First-principles data

Calculations on CsRbNaYCl6 in F-43m with DFT (PBEsol) (remark: doubtful) yield a directionally averaged hole effective mass (harmonic mean) of 1.718 m0.
Calculations on rhombohedral C6H12N3OP in R3m, no. 160 (at 8 GPa) with HSE12s yield a calculated energy band gap of 5.7 eV.